LAK on r2SCAN geometries predicts that an O atom (bonded to 2 In and 2 Zn; 3.73 Å from the defect) at interstitial H (charge -1; as a hydroxyl; nearest metals In at 2.6 Å, Zn at 2.6 Å, Ga at 3.0 Å, Ga at 3.0 Å and Ga at 3.1 Å) in amorphous InGaZnO4 of low density (5.24 g/cm³) (remark: such values missed their lab check; a learned potential made the glass; metals trap two of the electrons, and in HSE06 such forms are almost never as stable as charge +1) has a ¹⁷O NMR quadrupolar coupling parameter C_Q of -3.29 MHz.